DFT results

crystal  space group  functional  largest magnitude of the magnetisation integrated over one Mn-centred atomic sphere [μ_B]
monoclinic ZnMnF4  C2/c, No. 15  HSE06  4.27